When MgZn3Te4 in #215 is calculated with HISS, the bulk modulus B0 is 48 GPa. When La2N3 in #164 is calculated with r²SCAN, the softest optical mode frequency at q = 0 (negative if unstable) is 67.49 cm⁻¹.